Simulation summary

- CaAl4As4Se (space group R3m): DFT-r2SCAN energy of formation -0.8 eV/atom
- calcium scandate (space group Fd-3m): DFT (LDA) (remark: doubtful: it includes the strain energy of another functional's geometry) energy of formation -3.7 eV/atom
- Zn2GeS4 (space group I-42m): DFT-PBEsol energy of formation -0.6 eV/atom
- Sr2NiCuAs2 (strontium nickel copper arsenide) (space group P-6m2): GAM energy of formation -0.4 eV/atom